Simulation summary

An O atom (bonded to 3 In at 2.10 to 2.12 Å) in non-crystalline In2O3 (undefected host, quenched structure no. 7) was studied in r²SCAN (remark: such values missed their lab check; a learned potential made the glass), where its ¹⁷O QCC (C_Q) equals 4.86 MHz and its electric field gradient asymmetry parameter equals 0.65.